{"formula": "La₃RhIn₄", "sg": "Im3̄m, No. 229", "xc": "SevenNet-l3i5 (machine-learned potential)", "remark": "doubtful: the cell and its end members may not have kept one structure", "energy of mixing ΔE_mix (reference states: RhIn and LaIn, both in space group Pm3̄m) [meV per atom]": 238.2}